First-principles data

Formula & Symmetry & Case & Theory & Result \\
\hline
B2 LiPd & - & under biaxial strain of +2% in the (111) plane & TPSS & electronic density of states near the Fermi level (within about 0.2 eV) 0.351 states/eV per atom; average band velocity magnitude at EF 7.507 10⁵ m/s; strain-induced change in total energy 3.933 meV per atom; average in-plane stress (tensile positive) 3.091 GPa \\
TiAl2Si & Cmcm & - & rev-vdW-DF2 & electronic density of states near the Fermi level (within about 0.2 eV) 0.318 states/eV per atom \\
LaNiAs & I41md & - & DFT (PBEsol) & electronic density of states near the Fermi level (within about 0.2 eV) 0.552 states/eV per atom; arithmetic mean of the Voigt and Reuss shear moduli 45.52 GPa; isotropic Young's modulus in the Voigt–Reuss–Hill (VRH) scheme 119.7 GPa; stiffness matrix element C11 168.7 GPa; stiffness matrix element C12 65.81 GPa; stiffness matrix element C13 80.39 GPa \\
La2MnCoSi6 & Amm2, No. 38 & under biaxial strain of -1.5% in the (001) plane & DFT (r2SCAN) & electronic density of states near the Fermi level (within about 0.2 eV) 0.407 states/eV per atom; strain-induced change in total energy 5.314 meV per atom; average in-plane stress (tensile positive) -3.358 GPa \\
YScNi2Al4 & Amm2, No. 38 & - & MS2 & electronic density of states near the Fermi level (within about 0.2 eV) 0.442 states/eV per atom \\
Nb3CrC4 & Pm-3m & - & DFT (LDA) & electronic density of states near the Fermi level (within about 0.2 eV) 0.454 states/eV per atom; DOS spin polarization near EF 19.13 %; highest spin moment of any atom 1.712 μ_B \\
BePbSb2 & I-42d, No. 122 & under biaxial strain of +1% in the (100) plane & DFT (r2SCAN) & electronic density of states near the Fermi level (within about 0.2 eV) 0.099 states/eV per atom; strain-induced change in total energy 1.332 meV per atom; average in-plane stress (tensile positive) 0.715 GPa \\
Zr2TiVN4 & P3m1 & - & hybrid DFT (HSE06) & electronic density of states near the Fermi level (within about 0.2 eV) 0.349 states/eV per atom \\
Sr3ZnO & Pm-3m, No. 221 & in the unit cell of Ca3ZnO & DFT (r2SCAN) & electronic density of states near the Fermi level (within about 0.2 eV) 0.829 states/eV per atom; direction-averaged Drude plasma frequency 3.548 eV; orientation-averaged ρλ product 15.67 10⁻¹⁶ Ω m² \\
YAl2Ge2 & P-3m1, No. 164 & - & mTASK & electronic density of states near the Fermi level (within about 0.2 eV) 0.260 states/eV per atom \\
ZnGePAs & R3m & - & DFT (PBEsol) & electronic density of states near the Fermi level (within about 0.2 eV) 0.081 states/eV per atom; arithmetic mean of the Voigt and Reuss shear moduli 36.88 GPa; isotropic Young's modulus in the Voigt–Reuss–Hill (VRH) scheme 94.21 GPa; stiffness matrix element C11 132.1 GPa; stiffness matrix element C12 58.48 GPa; stiffness matrix element C13 30.67 GPa \\
CsCl-type RuAl & - & - & DFT (r2SCAN) & electronic density of states near the Fermi level (within about 0.2 eV) 0.761 states/eV per atom; average band velocity magnitude at EF 5.813 10⁵ m/s; direction-averaged Drude plasma frequency 8.049 eV; orientation-averaged ρλ product 5.536 10⁻¹⁶ Ω m² \\
Co3Al2Ge & Cmmm, No. 65 & in the unit cell of Co3Ga2Ge & rev-vdW-DF2 & electronic density of states near the Fermi level (within about 0.2 eV) 0.457 states/eV per atom; DOS spin polarization near EF 46.91 %; highest spin moment of any atom 0.491 μ_B \\
LuCo2Ge2 & I4/mmm, No. 139 & uniaxial strain ∥ [001]: +1.5% & HISS & electronic density of states near the Fermi level (within about 0.2 eV) 0.196 states/eV per atom; strain-induced change in total energy 2.337 meV per atom; uniaxial tensile stress (negative in compression) 3.274 GPa \\
LaNiCuGa & R3m, No. 160 & - & HSE12s+SOC & electronic density of states near the Fermi level (within about 0.2 eV) 0.593 states/eV per atom; average band velocity magnitude at EF 4.578 10⁵ m/s \\
Zn2PSe4 & I-42m, No. 121 & - & DFT (r2SCAN) & electronic density of states near the Fermi level (within about 0.2 eV) 0.429 states/eV per atom \\
TaVPt6 & Cmmm & - & DFT (LDA) & electronic density of states near the Fermi level (within about 0.2 eV) 0.667 states/eV per atom; DOS spin polarization near EF 4.47 %; highest spin moment of any atom 0.215 μ_B \\
Sc3ZrSn2 & P-4m2, No. 115 & - & HSEsol+SOC & electronic density of states near the Fermi level (within about 0.2 eV) 0.650 states/eV per atom \\
CaSr3Zn2 & P4mm & on the lattice of BaSr3Zn2 & SCAN & electronic density of states near the Fermi level (within about 0.2 eV) 0.887 states/eV per atom \\
Mg2AuAl3 & R-3m, No. 166 & - & M06-SX & electronic density of states near the Fermi level (within about 0.2 eV) 0.254 states/eV per atom \\
Cu3Au-type Pt3In & - & under biaxial strain of +0.8% in the (111) plane & HISS & electronic density of states near the Fermi level (within about 0.2 eV) 0.538 states/eV per atom; average band velocity magnitude at EF 5.256 10⁵ m/s; strain-induced change in total energy 2.165 meV per atom; average in-plane stress (tensile positive) 2.667 GPa \\
TaNi5 & F-43m, No. 216 & - & r2SCAN+rVV10 & electronic density of states near the Fermi level (within about 0.2 eV) 0.680 states/eV per atom \\
NbCu & P4/mmm & on the lattice of NbPt & DFT (LDA) & electronic density of states near the Fermi level (within about 0.2 eV) 0.978 states/eV per atom; average band velocity magnitude at EF 4.788 10⁵ m/s \\
Hf4N3 & I4/mmm & - & OFR2 & electronic density of states near the Fermi level (within about 0.2 eV) 0.437 states/eV per atom \\